compound & system & theory & remark & result \\
\hline
(111) slab in vacuum with 5 cation layers cleaved from bulk cubic HfO₂ (space group P-43m) & 2 H₂O adsorbed on each surface per 44 Å² cell & PBEsol on r2SCAN+rVV10 geometries & not checked against measurements; the film left that phase as it relaxed, and what it became depends on the search & surface excess energy per unit area relative to the parent crystal and gaseous H₂O at 0 K, averaged over both sides 0.102 J m-2; energy above the monoclinic bulk (space group P21/c), with H₂O referenced to the free molecule at 0 K 184.1 meV per cation \\
4H-silicon carbide & C on the Si site (CSi), most favourable atomic arrangement for each defect charge & r²SCAN & not checked against measurements & lowest eigenvalue of the elastic dipole tensor in charge state 0 (positive for lattice expansion) -13.9 eV; intermediate principal elastic dipole component, charge 0 (sign convention: positive = expansive) -13.9 eV; largest eigenvalue of the defect force-dipole tensor at charge 0 (positive when the defect expands the lattice) -13.6 eV \\
B atom adsorbed on the Mo(321) surface & - & rev-vdW-DF2 & this method missed its lab check & formation energy with BH₃(g) and H₂(g) as reference states -1.34 eV \\
bare Ir(111) surface & N atom (bonded to N, and to Ir of the surface) of intact adsorbed N2O, adsorbate coverage of 0.98 per nm² & r2SCAN ΔSCF on r2SCAN+rVV10 geometries & not checked against measurements; at best metastable, as a reacted form is lower & ΔBE(N 1s) relative to N-bonded N in N₂O gas, after adding the adsorbate-free surface work function Φ -5.57 eV; nitrogen 1s binding energy shift excluding final-state relaxation (measured from N bonded to one neighbouring N in N₂O vapour, aligned to the vacuum level by adding the adsorbate-free work function) -0.29 eV; screening contribution to the N 1s binding energy shift vs. N bonded to N in gaseous N₂O (adsorbate-free surface work function added) -5.28 eV \\
the reaction Ta(NH3)Cp(CO)* → TaCp(CO)* + NH3* on N-terminated ε-TaN(10-11) & - & harmonic transition-state theory on rev-vdW-DF2 & this method missed its lab check on barriers; the barrier may be far too high, as the path may not begin at the reactant's lowest pose & log10 k_fwd (s⁻¹) at 200 °C 7.2; log10 k_fwd (s⁻¹) at 300 °C 8.4; log10 k_fwd (s⁻¹) at 400 °C 9.3; log10 of the reverse rate coefficient in s⁻¹ per surface site at 300 °C, for unit coverages of the reacting species 0.2 \\
cation-anion co-doped m-HfO₂ (P21/c), V on 12.5% of cation sites, N on 6.25% of anion sites & zero external stress, random alloy modelled by one Hf₂₈V₄O₆₀N₄ SQS & r²SCAN & not checked against measurements & computed VBM–CBM gap (counting any defect levels) 2.1 eV \\
non-crystalline InGaZnO₄ & Ga atom (bonded to 4 O; 2.87 Å from the defect) at interstitial H (charge -1; as H on metal; nearest metals Ga at 1.8 Å, In at 2.0 Å, Zn at 2.3 Å, Ga at 2.9 Å and In at 3.2 Å) & HSE06 on r2SCAN geometries & such values missed their lab check; a learned potential made the glass; usually not the lowest form at this charge; includes a lasting rearrangement of the glass & nuclear quadrupole coupling constant C_Q of ⁷¹Ga 17.6 MHz \\
amorphous Si₃N₄ bearing 4.3 NH₂ groups and 4.3 NH groups per square nanometer & Ga atom (bonded to 3 C, and to N of the surface) of intact adsorbed GaEt3, adsorbate coverage of 0.86 per nm² & r2SCAN ΔSCF on r2SCAN+rVV10 geometries & not checked against measurements; one small patch, and a learned potential made the glass; the surface is metastable, as it has a lower form & core-level Ga 2p3/2 binding-energy shift (relative to Ga bonded to 3 C in gaseous GaEt3) -2.72 eV; initial-state part of the Ga 2p3/2 shift (relative to Ga bonded to 3 C in gaseous GaEt3) -1.59 eV; final-state (screening) part of the Ga 2p3/2 shift (relative to Ga bonded to 3 C in gaseous GaEt3) -1.13 eV \\
CH₂CHCHO(ads) → CHCHCHO(ads) + H(ads) on the Cu(111) surface & - & harmonic transition-state theory on RPBE//rev-vdW-DF2 & - & log10 of the reverse rate coefficient in s⁻¹ per surface site at 300 °C, for unit coverages of the reacting species 6.7; log10 γ at 300 °C, γ = reaction probability per gas-surface collision -17.1 \\
c-C5H6 adsorbate on the (211) facet of Rh & - & optB88-vdW//rev-vdW-DF2 & the same calculation in rev-vdW-DF2 missed its lab check & adsorption energy, with more negative values meaning stronger binding -2.72 eV; formation energy with CH₄(g) and H₂(g) as reference states 3.26 eV \\
the reaction H2O* + O* → 2 OH* on Si-terminated hexagonal MoSi2(10-11) & - & harmonic transition-state theory on rev-vdW-DF2 & this method missed its lab check on barriers & log10 of the forward reaction rate per site in s⁻¹ at unit coverages and 200 °C 12.2; log10 of the forward reaction rate per site in s⁻¹ at unit coverages and 300 °C 12.2; log10 of the forward reaction rate per site in s⁻¹ at unit coverages and 400 °C 12.2; log10 of the reverse rate coefficient in s⁻¹ per surface site at 300 °C, for unit coverages of the reacting species 5.2 \\
reaction Ru(C6H6)(chd)* → Ru(C6H6)* + chd* on Ru(0001) precovered with 7.5 NH per nm² & 1.59 nm² cell, chd: 1,3-cyclohexadiene & RPBE//rev-vdW-DF2 & DFT didn't follow the whole path; the reactant is unbound in this method, so this means little & transition-state energy relative to the adsorbed reactant 2.79 eV \\
indium gallium oxide (amorphous, 1 In per 1 Ga) & Ga atom (bonded to 4 O; 2.72 Å from the defect) at an O vacancy holding one H (charge +1; as H on metal; the missing O was bonded to 1 In and 2 Ga; nearest metals Ga at 1.8 Å, In at 2.0 Å, Ga at 2.7 Å, Ga at 3.0 Å and In at 3.2 Å) & HSE06 on r2SCAN geometries & such values missed their lab check; a learned potential made the glass & nuclear quadrupole coupling constant C_Q of ⁷¹Ga -27.0 MHz \\
NiSi (MnP-type), (110) twin boundary, Cl on Ni site & replacing nickel 2.6 Å from the grain-boundary plane, one solute atom for every 0.68 nm² & r²SCAN & not checked against measurements; the solute relaxes over 1 Å off that site & bulk-to-segregation-site energy difference for the solute, substitutional in bulk NiSi as reference (negative = exothermic segregation) -0.55 eV \\
dimerized Si(100) (2×1) fully covered by NH₂/H pairs, one per dimer, with the NH₂ groups in line along one side of the row & F atom (bonded to Si of the surface; one of 3 alike) of reacted ClF3 (split into Cl (on Si) and 3 × F (on Si)), adsorbate coverage of 0.85 per nm² & r2SCAN on r2SCAN+rVV10 geometries & other products may be lower & net Bader charge of the fluorine atom in the ground state -0.87 e; Bader atomic charge q(F) in the core-hole final state, hole charge counted -0.08 e; screening electrons gained by the adsorbate with the core hole (Bader count, which overstates charge transfer) 0.19; spread of initial-state F 1s binding-energy shifts over like sites (maximum minus minimum) 0.50 eV \\
aqueous reaction of HF with the Si model cluster SiH₃-SiH₃ that cleaves its Si–Si bond & explicit solvation by 3 further H2O, 1 mol dm⁻³ etchant, by an associative mechanism & DLPNO-CCSD(T)/CBS//B3LYP-D4 plus ωB97M-V/SMD solvation & this method missed its lab check; the change with temperature is unreliable & log₁₀(k_TST/s⁻¹) per bond (80 °C, [etchant] = 1 M) -6.7 \\